DFT results

Within DFT-r2SCAN, N diffusion along the Σ3 (110) twist grain boundary in bcc Mo (remark: this method missed its lab check) is found to have an energy of the substitutional N above the most stable state of N there of 1.73 eV and an energy of the interstitial N above the most stable state of N there of 0.00 eV.